- 4H-SiC, Na_Si center, 4H, Si(k) site, neutral charge state, 3 unpaired electrons, defect concentration 1×10²⁰ cm⁻³, 300 K, RTA: PBEsol (partly with r2SCAN force constants) + T-matrix and Boltzmann transport (remark: the same calculation in r2SCAN missed its lab check; leaves out scattering by the defect's spin or reorientation; the change in the bonds probably reaches beyond the atoms calculated; from a small supercell, whose images affect the defect strongly) frequency up to which the spectral thermal conductivity integrates to 50% of κ_lat 2.6 THz, mean free path below which phonons carry 50% of the heat 1400 nm